Compound, Space group, System, Functional, Result
TlTaF6 (110), "Fm-3m, no. 225", 10.0 Å thick film, DFT-HSE06, computed smallest direct gap 5.867 eV
Ta3MoZn8, "P3m1, no. 156", "neutral Zn vacancy (site 2 of 4), vs. pure elements, 36 atoms/cell", DFT-PBEsol, formation energy 2.00 eV